Relaxed structures from a DFT study of the gas-phase insertion CuI + SiCl2 → Cu(SiCl2I)

They can include metastable forms and fragments. Learned potentials proposed many of the starting structures.

A free molecule (2 Cl, 1 Cu, 1 I and 1 Si atoms, singlet), relaxed in ωB97X-D3(BJ):
5
pbc="F F F"
Cu -1.47 -0.082 1.757
Cl 0.666 1.941 -0.303
Si -0.088 0.05 0.013
Cl -0.953 -0.508 -1.772
I 1.844 -1.402 0.305

The reactants' complex (2 Cl, 1 Cu, 1 I and 1 Si atoms, singlet), relaxed in ωB97X-D3(BJ):
5
pbc="F F F"
Cu 0.44 -0.845 0.925
I 1.244 -2.37 2.577
Cl 0.1 2.529 -0.74
Si -0.288 0.55 -0.598
Cl -1.495 0.135 -2.165

The reactants' complex (2 Cl, 1 Cu, 1 I and 1 Si atoms, singlet), relaxed in ωB97X-D3(BJ):
5
pbc="F F F"
Cu 0.49 1.033 0.84
I 1.689 0.411 -1.299
Cl 0.064 -1.298 1.396
Si -0.544 -0.989 -0.724
Cl -1.699 0.844 -0.212
